First-principles data

CaLaMnNbO6 (space group P21) | r2SCAN+U | net magnetization 0.00 μ_B/atom
IrO7N2 (space group C2/c, no. 15) | r2SCAN+rVV10 | net magnetization 0.00 μ_B/atom
MnAl5 (space group P-62m) | DFT-r2SCAN | net magnetization 0.00 μ_B/atom
Li7CdMn6S7Br7 (space group P2/m) | r2SCAN+U+rVV10 | net magnetization 0.00 μ_B/atom
Zn2Sb2S5 (space group C2/c, no. 15) | r2SCAN+rVV10 | net magnetization 0.00 μ_B/atom
Al4Cs4Si19 (space group R3c, no. 161) | LAK | net magnetization 0.00 μ_B/atom
CrO5P (space group P4/n, no. 85) | r2SCAN+U | net magnetization 0.14 μ_B/atom
In2Cu3Sb4 (space group P-42m, no. 111) | r2SCAN+rVV10 | net magnetization 0.00 μ_B/atom